Interstitial H in Ga3AlP4 [P-43m] (an ordered alloy) was studied in r2SCAN, where its QTAIM charge of the H atom with the defect in the +1 charge state equals -0.55 e and its QTAIM charge of the H atom with the defect in the -1 charge state equals -0.70 e.